Simulation summary

compound & system & method & remark & energy of the adsorbed products relative to the separated reactants [eV] & net reaction energy with reactants and products at infinite separation [eV] & energy of desorption of the volatile product [eV] \\
\hline
amorphous HfO2 with 6.7 OH per nm², carrying the product of O-H* + Ru(C6H6)(chd) → O-Ru(C6H6)(chd·H)* & reaction Ru(C6H6)(chd·H)* + H2 → RuH(C6H6)* + chd·H2, 1.19 nm² cell & optB88-vdW//r2SCAN+rVV10 & not checked against measurements; one patch of a glass that a learned potential made; other bonds change too & 0.26 & 0.82 & 0.55 \\